Q: What does HSE06 give for interstitial N in zinc-blende GaAs (F-43m) (charge 0, spin 1/2, about C2v symmetry, nucleus: As with 4 Ga at 2.43 to 2.46 Å, 3.67 Å from the atom with the most spin, mean of 4 alike) (remark: the isotropic part lacks core polarization; in a test radical the isotropic part was over 25% off the all-electron value)?
A: The ⁷⁵As isotropic hfcc is 39.9 MHz and the ⁷⁵As anisotropic HFCC (A∥ − A_iso)/2 is 7.02 MHz.